First-principles data

Q: What does TM give for Fe2ZnSi (space group P4/mmm) (uniaxial [001] strain of +4.5%)?
A: The net moment is 0.35 μB per atom.